HgMg$_{2}$ [Pnma, no. 62]; PBEsol; magnetic moment 0.00 μB/atom
ordered MgSn$_{0.5}$Si$_{0.5}$N$_{2}$ [Pmn2$_{1}$, no. 31], temperature: 300; Boltzmann equation in PET-MAD, on a structure that the potential relaxed and DFT didn't; mean lattice thermal conductivity at 300 K by the Boltzmann equation in a learned potential 41.91 W/(m K); lattice thermal conductivity in its best direction at 300 K by the Boltzmann equation in a learned potential 45.19 W/(m K); lattice thermal conductivity in its worst direction at 300 K by the Boltzmann equation in a learned potential 36.08 W/(m K); ratio of the best direction's lattice thermal conductivity to the worst's at 300 K by the Boltzmann equation in a learned potential 1.25; mean lattice thermal conductivity with one isotope of each element at 300 K by the Boltzmann equation in a learned potential 45.18 W/(m K); mean width of the phonons, as a share of their frequency, at 300 K by the Boltzmann equation in a learned potential 0.42 %
CaY2Ge4O12 [Cmme]; r²SCAN+rVV10; volume 13.3 Å³/atom
Bi$_{2}$RhCa [P4/nmm, no. 129]; r2SCAN; ratio of the second-greatest to the greatest of the three principal plasma energies 1; share of sunlight that a flat surface absorbs 35 %; transmittance of daylight through a film 10 nm thick 36 %; plasmonic quality −ε1/ε2 at 633 nm 0.64; reflectance at 633 nm 64 %; contrast of the reflectance between polarisations at 633 nm 21 points
MgHg2CdTe4 [I-42m], temperature: 300, grain: 20, mass of: Hg, mass: 112.4; Boltzmann equation in r²SCAN, with Hg's mass set to 112.4; share of the lattice thermal conductivity that is tunnelling between modes at 300 K by the Boltzmann equation in r2SCAN, with one element's mass changed 8.91 %; share of the heat-carrying phonons' scattering that is by four-phonon collisions at 300 K by the Boltzmann equation in r2SCAN, with one element's mass changed 34.6 %; free path beyond which half of the heat is carried at 300 K by the Boltzmann equation in r2SCAN, with one element's mass changed 31.1 nm; lattice thermal conductivity along a at 300 K by the Boltzmann equation in r2SCAN, with one element's mass changed 1.11 W/(m K); lattice thermal conductivity along b at 300 K by the Boltzmann equation in r2SCAN, with one element's mass changed 1.11 W/(m K); lattice thermal conductivity along c at 300 K by the Boltzmann equation in r2SCAN, with one element's mass changed 0.97 W/(m K)
CaZn4O5 [P3m1], (11-20) surface; r2SCAN; ionization potential 5.12 eV
InZr [P4/mmm, no. 123]; r2SCAN; phonon-limited resistivity at 300 K along the best direction in r2SCAN 11.89 μΩ cm; ratio of the highest to the lowest resistivity by direction in r2SCAN 2.53; phonon-limited resistivity at 77 K by Ziman's formula in r2SCAN 2.56 μΩ cm; rise of the phonon-limited resistivity with temperature at 300 K in r2SCAN 0.355 % per K; Drude lifetime of the electrons at 300 K in r2SCAN 12.9 fs; plasma energy in r2SCAN 5.05 eV
TiGeO$_{3}$ [R$\bar{3}$, no. 148]; r2SCAN; bulk modulus 37 GPa
InPd$_{2}$Sb [Pmn2$_{1}$, no. 31], spin-restricted; r2SCAN; volume 19.5 Å³/atom
Al$_{2}$V$_{5}$C$_{3}$ [R$\bar{3}$m, no. 166]; r2SCAN; bulk modulus 200 GPa
La4ZrN4 [R-3m]; r²SCAN, from the Fermi surface; mean plasma frequency 3.47 eV
RbTlO2 [R-3m]; r²SCAN with the gap of HSE06, with independent particles; film's extinction coefficient k at 365 nm 0.35; film's refractive index n at 365 nm 2.49